DFT results

| crystal | space group | case | method | remark | ²⁷Al nuclear quadrupole coupling constant (NQCC) [MHz] | site spin magnetisation (Voronoi-cell integration) [electrons] |
|---|---|---|---|---|---|---|
| sapphire (Al$_2$O$_3$) | - | nearest-neighbor Si$_{Al}$–Hf$_{Al}$ pair, charge -1, spin 1/2, about C3 symmetry, nucleus: Al with 6 O at 1.85 to 1.98 Å, 4.69 Å from the atom with the most spin, mean of 3 alike | r2SCAN on HSE06 geometries | this charge is never the stable one | 2.19 | 0.002 |
| wurtzite AlN | P6$_3$mc | nearest-neighbor N$_{i}$–Y$_{Al}$ pair, charge 0, spin 1/2, about Cs symmetry, nucleus: Al with 4 N at 1.85 to 1.90 Å, 4.41 Å from the atom with the most spin, mean of 2 alike | PBEsol on HSE06 geometries | - | 2.66 | 0.002 |